Calculated properties

Compound; Space group; Theory; Result; lab value
SrIn2Bi2(10-12) surface; P63/mmc; r2SCAN+rVV10; surface energy σ 0.6 J/m^2; -
lead-tin yellow type I (Pb2SnO4); P42/mbc; r2SCAN, of the electrons alone, at long wavelengths; "real part of the refractive index 2.215; Δn 0.013"; refractive index = 2.29 (lead-tin yellow type I, at 589 nm)
Mn6FeCo; P4/mmm; r2SCAN+DMFT at 600 K with a fixed double counting, paramagnetic, with an assumed rate for phonons; "ρ(T = 600 K) calculated within DMFT 85 μΩ cm; Seebeck coefficient S of the paramagnetic phase at T = 600 K from DMFT 1 μV K⁻¹"; -
Zn2Sn2Sb3P; C2; AMSET without the carriers' screening of phonons (r2SCAN's bands fitted to HSE06's, with spin-orbit coupling); "Seebeck coefficient calculated with AMSET at 900 K and a hole concentration of 10¹⁹ cm⁻³ 344 μV K⁻¹; hole POP scattering rate at 900 K (undoped crystal) 23.7 per ps; polar optical phonon (POP) fraction of intrinsic hole scattering at 900 K 75 %; AMSET electrical conductivity at 900 K for a hole concentration of 10¹⁹ cm⁻³ 188 S/cm"; -